First-principles data

Crystal, Space group, Functional, ΔHf [eV/atom]
RuGe2, C2/m, DFT-r2SCAN, -0.18
Rb2KTiBr6, Pmmn, r2SCAN+U+rVV10, -1.76
Y3Au4Al2, Amm2, DFT-r2SCAN, -0.88
AlOF, P41212, DFT-r2SCAN, -3.50
Sr4SbPBr2, P2/m, r2SCAN+rVV10, -1.75
ordered K0.5Na0.5S, P-62m, r2SCAN+rVV10, -1.04
RbBeVO4, Pna21, DFT-r2SCAN, -2.67
Ti2CrB6, P6/mmm, DFT-r2SCAN, -0.85
La4Rh2Pd5, P2/m, DFT-r2SCAN, -0.80
Si2As2O7, P-1, r2SCAN+rVV10, -2.20
Nb2Ni, I4/mcm, DFT-r2SCAN, -0.17
Ba2PuO2(PO4)2, C2/m, DFT-r2SCAN, -2.97